First-principles data

chlorinated monoclinic HfO2(-111), with 2.3 terminal Cl and 6.9 bridging Cl per nm², reaction Cl* + HfCp(NMe2)3 → NMe2* + Hf(C5H5)Cl(NMe2)2 (HfCp(NMe2)3 = (cyclopentadienyl)tris(dimethylamido)hafnium), 1.31 nm² cell
functional: r2SCAN+rVV10
remark: not checked against measurements; includes the strain of a crowded layer
final-state energy with products adsorbed, relative to reactants at infinite separation: -0.71 eV
reaction energy from the separated reactants to the separated products: 0.01 eV
desorption energy E_des of the gas-phase product: 0.72 eV